Simulation summary

[TASK] an N vacancy near the interface of pseudomorphic Al0.25Ga0.75N on GaN(0001), 4.1 Å into the Al0.25Ga0.75N from interface 2, the N face, (000-1), of GaN against Al0.25Ga0.75N, at a site bonded to 1 Al + 3 Ga (remark: one site in one model; one charge is only metastable; the same calculation in HSE06 missed its lab check): ε(+3/+2) − E_VBM, GaN = -0.03 eV, ε(+3/+1) − E_VBM, GaN = -0.12 eV, ε(+2/+1) − E_VBM, GaN = -0.21 eV
[TASK] O vacancy near the SiO2/GaN interface, polar faces of GaN, interface 1, GaN (0001) (Ga face)/amorphous SiO2, d = 2.5 Å into the SiO2, site bonded to 2 Si atoms (remark: one site in one model; a metastable level in HSE06; the same calculation in HSE06 missed its lab check): ε(+1/0) − E_VBM, GaN = 0.50 eV
[TASK] interstitial H near Si3N4-covered polar faces of GaN, 5.4 Å into the GaN from interface 2, the N face, (000-1), of GaN against Si3N4, bonded to 1 Ga + 1 N at charge +1, bonded to 3 Ga at charge -1 (remark: one site in one model; one charge is only metastable; the H stays a proton, with its electrons on the stack's own atoms; the same calculation in HSE06 missed its lab check): ε(+1/0) − E_VBM, GaN = 3.36 eV
[HISS] missing N atom near the interface of an Al2O3 film on GaN(0001), interface 1: Ga-polar GaN(0001) against Al2O3, site 4.1 Å into GaN with 4 Ga neighbours (remark: one site in one model; the same calculation in HSE06 missed its lab check): ε(+3/+1) − E_VBM, GaN = 0.90 eV, ε(+1/0) − E_VBM, GaN = 3.49 eV, ε(0/-1) − E_VBM, GaN = 3.54 eV
[HISS] N vacancy near the pseudomorphic Al0.5Ga0.5N/GaN(0001) interface, d = 6.2 Å from interface 2 into GaN, (000-1) N-face of GaN abutting Al0.5Ga0.5N, NN: 4 Ga (remark: one site in one model; a metastable level in HSE06; the same calculation in HSE06 missed its lab check): ε(+3/+2) − E_VBM, GaN = 0.90 eV, ε(+2/+1) − E_VBM, GaN = 0.85 eV